{"formula": "TiO2:Ba (rutile, 1 Ba_Ti + 1 V_O in 12 f.u.)", "case": "stress-free P1 cell, most stable atomic arrangement found, axes from the ideal rutile unit cell (a ≤ b)", "xc": "PBEsol on r2SCAN+rVV10 geometries", "remark": "not checked against measurements; the rutile cell is probably only metastable; the rutile cell is partly reconstructed; the rutile cell can't hold a distortion that may lower it", "site-averaged aa component of the O Born effective charge tensor [e]": -2.70, "average O Born charge Z* parallel to b [e]": -2.76, "site-averaged BEC of O along c [e]": -3.21}
{"formula": "rutile TiO2 with 2 Al for Ti and 1 O vacancy in 8 formula units", "case": "lowest arrangement found, (101) film at -2% biaxial strain, space group P1, the ideal rutile cell's axes", "xc": "PBEsol on r2SCAN+rVV10 geometries", "remark": "not checked against measurements", "site-averaged aa component of the O Born effective charge tensor [e]": -2.61, "average O Born charge Z* parallel to b [e]": -2.58, "site-averaged BEC of O along c [e]": -3.02}
{"formula": "TiO2:B (rutile, 2 B_Ti + 1 V_O in 16 f.u.)", "case": "stress-free P1 cell, most stable atomic arrangement found, axes from the ideal rutile unit cell (a ≤ b)", "xc": "PBEsol on r2SCAN+rVV10 geometries", "remark": "not checked against measurements", "site-averaged aa component of the O Born effective charge tensor [e]": -2.78, "average O Born charge Z* parallel to b [e]": -2.83, "site-averaged BEC of O along c [e]": -3.24}
{"formula": "perovskite SrTiO3 with 1 Sr replaced by La and 1 Ti by Al in a supercell of 4 formula units", "case": "lowest arrangement found, (001) film clamped to the lattice of SrMoO3, space group P1, pseudocubic axes a ≤ b", "xc": "PBEsol on r2SCAN+rVV10 geometries", "remark": "not checked against measurements; for one orientation of the dopants", "site-averaged aa component of the O Born effective charge tensor [e]": -2.85, "average O Born charge Z* parallel to b [e]": -2.85, "site-averaged BEC of O along c [e]": -2.97}
{"formula": "KNbO3 in its perovskite form", "case": "biaxially strained (001) film, ε = +1%, Amm2 structure, pseudocubic axes apc ≤ bpc", "xc": "PBEsol on r2SCAN+rVV10 geometries", "remark": "not checked against measurements", "site-averaged aa component of the O Born effective charge tensor [e]": -2.84, "average O Born charge Z* parallel to b [e]": -2.84, "site-averaged BEC of O along c [e]": -3.34}
{"formula": "Mg-substituted rutile TiO2 with interstitial hydrogen (16-f.u. supercell, 1 Mg_Ti, 2 H_i)", "case": "lowest-energy config. found, stress = 0, SG P-1, ideal rutile axes a ≤ b", "xc": "PBEsol on r2SCAN+rVV10 geometries", "remark": "not checked against measurements; the rutile cell can't hold a distortion that may lower it", "site-averaged aa component of the O Born effective charge tensor [e]": -2.83, "average O Born charge Z* parallel to b [e]": -2.90, "site-averaged BEC of O along c [e]": -3.51, "site-averaged aa component of the H Born effective charge tensor [e]": 0.72, "average H Born charge Z* parallel to b [e]": 0.61, "site-averaged BEC of H along c [e]": 0.48}
{"formula": "Dy/F co-substituted anatase TiO2 with 1 Dy on the Ti sublattice and 1 F on the O sublattice per 8 f.u.", "case": "lowest-energy configuration found, zero stress, space group Cm, ideal anatase axes with a ≤ b", "xc": "PBEsol on r2SCAN+rVV10 geometries", "remark": "not checked against measurements; the anatase cell is probably only metastable", "site-averaged aa component of the O Born effective charge tensor [e]": -2.83, "average O Born charge Z* parallel to b [e]": -3.24, "site-averaged BEC of O along c [e]": -2.81, "site-averaged aa component of the F Born effective charge tensor [e]": -3.54, "average F Born charge Z* parallel to b [e]": -0.88, "site-averaged BEC of F along c [e]": -0.89}
{"formula": "anatase TiO2 with 4 Te for Ti in 8 formula units", "case": "one quasi-random cell, stress-free, space group P1, the ideal anatase cell's axes a ≤ b", "xc": "PBEsol on r2SCAN+rVV10 geometries", "remark": "not checked against measurements; the anatase cell is partly reconstructed; functionals give different forms of the anatase cell", "site-averaged aa component of the O Born effective charge tensor [e]": -2.73, "average O Born charge Z* parallel to b [e]": -2.45, "site-averaged BEC of O along c [e]": -2.70}
{"formula": "TiO2:Al (rutile, 2 Al_Ti + 1 V_O in 16 f.u.)", "case": "most energetically favorable configuration examined, (101) film epitaxially constrained to the RuO2 lattice, symmetry P1, ideal rutile parent-cell axes", "xc": "PBEsol on r2SCAN+rVV10 geometries", "remark": "not checked against measurements; the rutile cell can't hold a distortion that may lower it; for one orientation of the dopants", "site-averaged aa component of the O Born effective charge tensor [e]": -2.81, "average O Born charge Z* parallel to b [e]": -2.71, "site-averaged BEC of O along c [e]": -3.43}
{"formula": "perovskite-phase CaTiO3 with 1 magnesium and 2 tantalum co-substituted for titanium in every 8 formula units", "case": "most stable configuration found, fully relaxed, P1 symmetry, pseudocubic a ≤ b ≤ c", "xc": "PBEsol on r2SCAN+rVV10 geometries", "remark": "not checked against measurements", "site-averaged aa component of the O Born effective charge tensor [e]": -2.87, "average O Born charge Z* parallel to b [e]": -2.88, "site-averaged BEC of O along c [e]": -2.82}
{"formula": "YScO3 in its perovskite form", "case": "Pnma, stress-free, axes apc ≤ bpc ≤ cpc", "xc": "PBEsol on r2SCAN+rVV10 geometries", "remark": "not checked against measurements", "site-averaged aa component of the O Born effective charge tensor [e]": -2.69, "average O Born charge Z* parallel to b [e]": -2.69, "site-averaged BEC of O along c [e]": -2.45}
{"formula": "TiO2:Sc (rutile, 2 Sc_Ti + 1 V_O in 8 f.u.)", "case": "energetically preferred among sampled configurations, (110) thin film coherent with MoO2, Cm structure, axes a ≤ b of the rutile parent cell", "xc": "PBEsol on r2SCAN+rVV10 geometries", "remark": "not checked against measurements; for one orientation of the dopants", "site-averaged aa component of the O Born effective charge tensor [e]": -2.45, "average O Born charge Z* parallel to b [e]": -2.39, "site-averaged BEC of O along c [e]": -2.99}
{"formula": "rutile-phase TiO2 containing 1 In in place of Ti and 1 Cl in place of O per 8 formula units", "case": "space group Cm, lowest-energy configuration sampled, fully relaxed at zero pressure, a ≤ b in the parent rutile frame", "xc": "PBEsol on r2SCAN+rVV10 geometries", "remark": "not checked against measurements", "site-averaged aa component of the O Born effective charge tensor [e]": -2.79, "average O Born charge Z* parallel to b [e]": -2.77, "site-averaged BEC of O along c [e]": -3.26, "site-averaged aa component of the Cl Born effective charge tensor [e]": -1.31, "average Cl Born charge Z* parallel to b [e]": -1.31, "site-averaged BEC of Cl along c [e]": -1.63}
{"formula": "rutile TiO2 with 1 Ti replaced by Sn in a supercell of 8 formula units", "case": "(001)-oriented film under 0% epitaxial strain, C2/m symmetry, axes of the ideal rutile cell, a ≤ b", "xc": "PBEsol on r2SCAN+rVV10 geometries", "remark": "not checked against measurements", "site-averaged aa component of the O Born effective charge tensor [e]": -2.95, "average O Born charge Z* parallel to b [e]": -2.95, "site-averaged BEC of O along c [e]": -3.56}
{"formula": "rutile-phase TiO2 containing 1 Ca in place of Ti and 2 F in place of O per 8 formula units", "case": "stress-free P1 cell, most stable atomic arrangement found, axes from the ideal rutile unit cell (a ≤ b)", "xc": "PBEsol on r2SCAN+rVV10 geometries", "remark": "not checked against measurements", "site-averaged aa component of the O Born effective charge tensor [e]": -2.80, "average O Born charge Z* parallel to b [e]": -2.71, "site-averaged BEC of O along c [e]": -3.27, "site-averaged aa component of the F Born effective charge tensor [e]": -1.51, "average F Born charge Z* parallel to b [e]": -1.58, "site-averaged BEC of F along c [e]": -1.75}
{"formula": "8-formula-unit perovskite CaTiO3 cell containing 1 Ca in place of Ti and 1 vacant O site", "case": "most stable configuration found, fully relaxed, P1 symmetry, pseudocubic a ≤ b ≤ c", "xc": "PBEsol on r2SCAN+rVV10 geometries", "remark": "not checked against measurements", "site-averaged aa component of the O Born effective charge tensor [e]": -2.83, "average O Born charge Z* parallel to b [e]": -2.71, "site-averaged BEC of O along c [e]": -2.80}
{"formula": "perovskite PbZrO3", "case": "stress-free, space group R3c, pseudocubic axes a ≤ b ≤ c", "xc": "PBEsol on r2SCAN+rVV10 geometries", "remark": "not checked against measurements", "site-averaged aa component of the O Born effective charge tensor [e]": -3.09, "average O Born charge Z* parallel to b [e]": -3.09, "site-averaged BEC of O along c [e]": -3.09}
{"formula": "rutile TiO2/ZrO2 (100) superlattice", "case": "cation planes per layer: 3/3, stress: 0, space group: P2, axes: ideal rutile", "xc": "PBEsol on r2SCAN+rVV10 geometries", "remark": "not checked against measurements", "site-averaged aa component of the O Born effective charge tensor [e]": -2.89, "average O Born charge Z* parallel to b [e]": -2.92, "site-averaged BEC of O along c [e]": -3.12}
{"formula": "rutile TiO2 with 1 Ti replaced by Si in a supercell of 8 formula units", "case": "P-1 phase in a (101) film epitaxially constrained to the RuO2 lattice, referred to ideal rutile axes", "xc": "PBEsol on r2SCAN+rVV10 geometries", "remark": "not checked against measurements", "site-averaged aa component of the O Born effective charge tensor [e]": -2.95, "average O Born charge Z* parallel to b [e]": -2.84, "site-averaged BEC of O along c [e]": -3.49}
{"formula": "RP-phase Ba3Sn2O7", "case": "stress-free I4/mmm crystal, undistorted RP cell directions, a no longer than b", "xc": "PBEsol on r2SCAN+rVV10 geometries", "remark": "not checked against measurements", "site-averaged aa component of the O Born effective charge tensor [e]": -2.41, "average O Born charge Z* parallel to b [e]": -2.41, "site-averaged BEC of O along c [e]": -2.36}
{"formula": "TiO2:Y (rutile, 2 Y_Ti + 1 V_O in 8 f.u.)", "case": "energetically preferred among sampled configurations, (110) thin film coherent with IrO2, Cm structure, axes a ≤ b of the rutile parent cell", "xc": "PBEsol on r2SCAN+rVV10 geometries", "remark": "not checked against measurements; the rutile cell is partly reconstructed; for one orientation of the dopants", "site-averaged aa component of the O Born effective charge tensor [e]": -2.45, "average O Born charge Z* parallel to b [e]": -2.66, "site-averaged BEC of O along c [e]": -2.93}
{"formula": "SrTiO3 in its perovskite form", "case": "(110) film clamped to the lattice of CaRuO3, space group Imm2, pseudocubic axes a ≤ b", "xc": "PBEsol on r2SCAN+rVV10 geometries", "remark": "not checked against measurements", "site-averaged aa component of the O Born effective charge tensor [e]": -3.25, "average O Born charge Z* parallel to b [e]": -3.25, "site-averaged BEC of O along c [e]": -3.30}
{"formula": "rutile TiO2 with 1 W for Ti and 2 N for O in 8 formula units", "case": "lowest arrangement found, stress-free, space group Cm, the ideal rutile cell's axes a ≤ b", "xc": "PBEsol on r2SCAN+rVV10 geometries", "remark": "not checked against measurements", "site-averaged aa component of the O Born effective charge tensor [e]": -3.10, "average O Born charge Z* parallel to b [e]": -3.10, "site-averaged BEC of O along c [e]": -3.78, "site-averaged aa component of the N Born effective charge tensor [e]": -3.70, "average N Born charge Z* parallel to b [e]": -3.70, "site-averaged BEC of N along c [e]": -3.48}
{"formula": "perovskite SrTiO3 with 6 Sr replaced by Y and 6 Ti by Al in a supercell of 8 formula units", "case": "unstressed Pm structure, one quasi-random configuration, a ≤ b ≤ c in pseudocubic notation", "xc": "PBEsol on r2SCAN+rVV10 geometries", "remark": "not checked against measurements", "site-averaged aa component of the O Born effective charge tensor [e]": -2.44, "average O Born charge Z* parallel to b [e]": -2.48, "site-averaged BEC of O along c [e]": -2.40}